DFT results

HISS predicts that TaSnAsO6 [P312] (remark: without LO-TO splitting) has a highest Γ-point phonon frequency of 824 cm⁻¹.